crystal  space group  theory  remark  ΔH_mix relative to Nb5Au (Cmmm) and Ta5Au (Cmmm) [meV atom⁻¹]
AuNbTa4  Amm2  optB88-vdW  doubtful: it includes the strain energy of another functional's geometry  -6.648